Simulation summary

Task: estimate the r²SCAN+U result for Fe$_{2}$AlV$_{3}$O$_{12}$ [Cmcm].
Answer: total magnetic moment per atom 0.00 Bohr magnetons per atom

Q: What does HSE06 give for RbSnBr$_{2}$Cl [Pnma]?
A: The total magnetic moment per atom is 0.00 Bohr magnetons per atom.